Computed values

When a freestanding rutile-type TiO2 (P42/mnm) nanosheet with (100) faces and a thickness of 5 cation layers (nothing adsorbed on either face) is calculated with r2SCAN+rVV10 (remark: not checked against measurements), the average bond length of 2-fold coordinated surface O is 1.84 Å, the mean Bader charge of 2-coordinate oxygen at the surface is -1.06 e, the average bond length of 3-fold coordinated surface O is 1.99 Å and the mean Bader charge of 3-coordinate oxygen at the surface is -1.20 e.